DFT results

With rev-vdW-DF2//r2SCAN+rVV10, we obtain for the reaction Hf* + F* + HNMe2(g) → Hf(NMe2)* + HF(g) at a top Hf atom (originally bonded to 6 F; already out on the surface, 6.3 Å from its lattice site) on fluorinated monoclinic HfO2(-111), with 18.3 F per nm² (in a rebuilt form of the surface, 1.31 nm² cell) (remark: not checked against measurements; includes a rearrangement of the surface; the surface has many rebuilt forms, and lower ones may exist; the surface is metastable, as it has a lower form) a reaction energy of the ligand's uptake of 0.90 eV.
With ωB97M-V//r2SCAN+rVV10, we obtain for the reaction Al(dmae)2* + F* + Hdmae(g) → Al(dmae)3* + HF(g) (dmae = 2-dimethylaminoethoxide) at a top Al atom (originally bonded to 6 F) on α-AlF3(01-12) at its sixfold site (1.92 nm² cell) (remark: not checked against measurements; a state may be metastable; crowded by its periodic images) a reaction energy of the ligand's uptake of 0.15 eV.